DFT results

* crystalline Ti3AlC4 gate on Al2O3: r²SCAN (remark: a learned potential made the glass) metal work function after separation from the dielectric 4.337 eV, unrelaxed Wad 3.052 J m-2
* crystalline Pt3Ti gate on ZrO2, with 4.5 O/nm² at the interface: r²SCAN (remark: a learned potential made the glass) metal work function after separation from the dielectric 5.528 eV, unrelaxed Wad 3.822 J m-2
* SnTa gate on ZrO2: r²SCAN (remark: a learned potential made the glass) metal work function after separation from the dielectric 4.363 eV, unrelaxed Wad 0.571 J m-2
* crystalline Nb3Ti gate on Al2O3, with 4.5 O/nm² at the interface: r²SCAN (remark: a learned potential made the glass) metal work function after separation from the dielectric 4.512 eV, unrelaxed Wad 2.474 J m-2